Ge2 Hf1 Ta2 Zr1 (space group I4mm) | r2SCAN-L | average DOS within approximately ±0.2 eV of the Fermi level: 0.434 states/eV per atom
As1 B3 N2 (space group P3m1), at 4 GPa | r2SCAN | average DOS within approximately ±0.2 eV of the Fermi level: 0.074 states/eV per atom | intraband plasma frequency ω_p (isotropic average): 3.141 eV | unscreened plasma energy in the basal plane: 3.431 eV | c-axis Drude plasma frequency: 2.461 eV | direction-averaged ρλ: 32.85 10⁻¹⁶ Ω m² | resistivity–mean free path product in the basal plane: 28.33 10⁻¹⁶ Ω m²
Al1 Zr2 (space group I4/mcm), +1.5% uniaxial strain along [100] | LDA | average DOS within approximately ±0.2 eV of the Fermi level: 1.191 states/eV per atom
Al1 La1 Li1 Zn2 (space group Imm2) | AM05 | average DOS within approximately ±0.2 eV of the Fermi level: 0.800 states/eV per atom
Al4 Cu1 Ir2 Mo1 (space group P4mm) | r2SCAN | average DOS within approximately ±0.2 eV of the Fermi level: 0.365 states/eV per atom | degree of spin polarisation around E_F: 30.18 % | max. atomic spin moment m_s: 0.762 μ_B
Ni2B (space group I4/mcm), +2% biaxial strain in the (001) plane, other dimensions held | v2-sregTM | average DOS within approximately ±0.2 eV of the Fermi level: 0.663 states/eV per atom
NaCl-type GaSb | PBEsol+SOC | average DOS within approximately ±0.2 eV of the Fermi level: 0.506 states/eV per atom | Fermi-surface average of v_F: 11.57 10⁵ m/s
Al2 Co2 Ti1 (space group I4/mmm) | SCAN+rVV10 (remark: doubtful: it relaxed to a cell whose proportions differ from the given one's by over 8%) | average DOS within approximately ±0.2 eV of the Fermi level: 0.529 states/eV per atom | degree of spin polarisation around E_F: -26.63 % | max. atomic spin moment m_s: 1.560 μ_B
Co1 Mo3 Rh2 (space group P-6m2), at 8 GPa | mBEEF | average DOS within approximately ±0.2 eV of the Fermi level: 0.888 states/eV per atom | degree of spin polarisation around E_F: -8.69 % | max. atomic spin moment m_s: 0.943 μ_B
Rh1 Si1 Sr1 (space group P4/nmm) | HSE06 | average DOS within approximately ±0.2 eV of the Fermi level: 0.415 states/eV per atom | G_H: 32.56 GPa | aggregate Young's modulus Y (VRH): 76.66 GPa | C11: 142.7 GPa | C12: 46.99 GPa | C13: 17.44 GPa
Ag1 Au1 In1 Pd1 (space group P42/mmc) | HSE06 (remark: doubtful: the k-mesh, or the interpolation on it, may be too coarse) | average DOS within approximately ±0.2 eV of the Fermi level: 0.402 states/eV per atom
Ni1 P3 Si2 (space group Imm2), +3% uniaxial strain along [100] | HSE06 | average DOS within approximately ±0.2 eV of the Fermi level: 0.150 states/eV per atom | uniaxial tensile stress (negative in compression): 4.459 GPa
Mg1 Zr3 (space group Pmmm) | r2SCAN | average DOS within approximately ±0.2 eV of the Fermi level: 0.987 states/eV per atom | intraband plasma frequency ω_p (isotropic average): 3.139 eV | direction-averaged ρλ: 16.12 10⁻¹⁶ Ω m²
Bi1 Mg2 N1 (space group R-3m) | r2SCAN+SOC | average DOS within approximately ±0.2 eV of the Fermi level: 0.116 states/eV per atom
Nb2Ru (space group P-3m1), at 6 GPa | LDA | average DOS within approximately ±0.2 eV of the Fermi level: 0.490 states/eV per atom
ZrWS2Te2 (space group P3m1) | rVV10 | average DOS within approximately ±0.2 eV of the Fermi level: 0.441 states/eV per atom | G_H: 9.44 GPa | aggregate Young's modulus Y (VRH): 26.24 GPa | C11: 71.29 GPa | C12: 56.09 GPa | C13: 19.94 GPa
Cu1 O4 Pb2 Zn1 (space group P4/mmm) | r2SCAN | average DOS within approximately ±0.2 eV of the Fermi level: 0.104 states/eV per atom
Mo1 Ni1 (space group Pmma), on the lattice of MoPt | r2SCAN+rVV10 | average DOS within approximately ±0.2 eV of the Fermi level: 1.000 states/eV per atom | Fermi-surface average of v_F: 2.919 10⁵ m/s
In2S2Te (space group Immm) | optB88-vdW | average DOS within approximately ±0.2 eV of the Fermi level: 0.390 states/eV per atom
SnTe (space group P3m1) | r2SCAN+rVV10 | average DOS within approximately ±0.2 eV of the Fermi level: 0.107 states/eV per atom
Al1 Ge1 Sb1 (space group P-3m1) | optPBE-vdW | average DOS within approximately ±0.2 eV of the Fermi level: 0.089 states/eV per atom
L10 TaIr | PBEsol | average DOS within approximately ±0.2 eV of the Fermi level: 0.723 states/eV per atom | Fermi-surface average of v_F: 6.476 10⁵ m/s | G_H: 121.6 GPa | aggregate Young's modulus Y (VRH): 321.2 GPa | C11: 489.7 GPa | C12: 167.3 GPa
Pt3Ge2 (space group P-3m1) | HSE06 (remark: doubtful: the cells may differ in a second way, such as a distortion that only some of them made, so their differences needn't come from the stated change) | average DOS within approximately ±0.2 eV of the Fermi level: 0.322 states/eV per atom
Au1 Nb1 Ta1 (space group P4/nmm), on the lattice of TaNbPd | r2SCAN+SOC | average DOS within approximately ±0.2 eV of the Fermi level: 0.669 states/eV per atom
Ni2AgZn (space group P4/mmm), at 6 GPa | HISS | average DOS within approximately ±0.2 eV of the Fermi level: 0.174 states/eV per atom | Fermi-surface average of v_F: 9.089 10⁵ m/s
Au1 Cd1 Cs2 I1 (space group P4/nmm), at 8 GPa | HSEsol+SOC | average DOS within approximately ±0.2 eV of the Fermi level: 0.191 states/eV per atom
Cu (space group Fm-3m), +2% uniaxial strain along [110] | r2SCAN | average DOS within approximately ±0.2 eV of the Fermi level: 0.287 states/eV per atom | Fermi-surface average of v_F: 11.38 10⁵ m/s | intraband plasma frequency ω_p (isotropic average): 9.218 eV | direction-averaged ρλ: 6.610 10⁻¹⁶ Ω m² | strain-induced change in total energy: 2.057 meV/atom | uniaxial tensile stress (negative in compression): 2.708 GPa; vs measured: unstrained Cu (Fm-3m): plasma energy 9.3 eV (optical constants)
Ba3 Si5 (space group P-62m) | HSE06 | average DOS within approximately ±0.2 eV of the Fermi level: 0.292 states/eV per atom | G_H: 33.36 GPa | aggregate Young's modulus Y (VRH): 79.65 GPa | C11: 93.76 GPa | C12: 22.31 GPa | C13: 20.54 GPa
ScAu5 (space group P4/mmm) | r2SCAN-L | average DOS within approximately ±0.2 eV of the Fermi level: 0.380 states/eV per atom
Nb2S (space group P4/nmm), +3% uniaxial strain along [110] | rev-vdW-DF2 | average DOS within approximately ±0.2 eV of the Fermi level: 0.640 states/eV per atom | strain-induced change in total energy: 10.49 meV/atom | uniaxial tensile stress (negative in compression): 6.895 GPa
rutile-type WO2, -1% biaxial strain in the (100) plane | r2SCAN | average DOS within approximately ±0.2 eV of the Fermi level: 0.228 states/eV per atom | intraband plasma frequency ω_p (isotropic average): 4.022 eV | direction-averaged ρλ: 18.14 10⁻¹⁶ Ω m² | strain-induced change in total energy: 2.777 meV/atom | avg. in-plane stress (+ = tension): -4.079 GPa
Au1 Pt5 (space group P4/mmm), +1.2% biaxial strain in the (001) plane | HSE12 | average DOS within approximately ±0.2 eV of the Fermi level: 0.846 states/eV per atom | strain-induced change in total energy: 2.397 meV/atom | avg. in-plane stress (+ = tension): 0.854 GPa